{"formula": "vacuum-separated Hf0.5Zr0.5O2 (110) slab containing 8 cation layers and constructed from the monoclinic structure (space group P21/c)", "case": "alternating Hf and Zr planes, -1.5% biaxial strain, clean surfaces", "xc": "r²SCAN+rVV10", "remark": "this method missed its lab check", "cation layer 1–2 spacing change vs. bulk (layer 1 on the higher-E_vac side) [%]": -15.9, "cation layer 2–3 spacing change vs. bulk (layer 1 on the higher-E_vac side) [%]": 7.4, "cation layer 3–4 spacing change vs. bulk (layer 1 on the higher-E_vac side) [%]": -5.0, "cation layer 4–5 spacing change vs. bulk (layer 1 on the higher-E_vac side) [%]": 3.0, "cation layer 5–6 spacing change vs. bulk (layer 1 on the higher-E_vac side) [%]": -5.2, "cation layer 6–7 spacing change vs. bulk (layer 1 on the higher-E_vac side) [%]": 7.3}
{"formula": "a free-standing (010) film of 12 cation layers cut from monoclinic (P21/c) HfO2", "case": "bare", "xc": "r²SCAN+rVV10", "remark": "this method missed its lab check", "expansion (+) or contraction (−) of the 1–2 cation layer spacing relative to bulk (numbering starts at the outermost layer, both faces averaged) [%]": -8.1, "expansion (+) or contraction (−) of the 2–3 cation layer spacing relative to bulk (numbering starts at the outermost layer, both faces averaged) [%]": 1.6, "expansion (+) or contraction (−) of the 3–4 cation layer spacing relative to bulk (numbering starts at the outermost layer, both faces averaged) [%]": -0.5, "expansion (+) or contraction (−) of the 4–5 cation layer spacing relative to bulk (numbering starts at the outermost layer, both faces averaged) [%]": 0.2, "expansion (+) or contraction (−) of the 5–6 cation layer spacing relative to bulk (numbering starts at the outermost layer, both faces averaged) [%]": 0.0, "expansion (+) or contraction (−) of the 6–7 cation layer spacing relative to bulk (numbering starts at the outermost layer, both faces averaged) [%]": 0.0}
{"formula": "vacuum-separated ZrO2 (010) slab containing 6 cation layers and constructed from the monoclinic structure (space group P21/c)", "case": "Cl substituted for O at 2 Cl per O, 1 O replaced per 27 Å² on each face", "xc": "r²SCAN+rVV10", "remark": "not checked against measurements", "expansion (+) or contraction (−) of the 1–2 cation layer spacing relative to bulk (numbering starts at the outermost layer, both faces averaged) [%]": 0.6, "expansion (+) or contraction (−) of the 2–3 cation layer spacing relative to bulk (numbering starts at the outermost layer, both faces averaged) [%]": -0.1, "expansion (+) or contraction (−) of the 3–4 cation layer spacing relative to bulk (numbering starts at the outermost layer, both faces averaged) [%]": 0.2}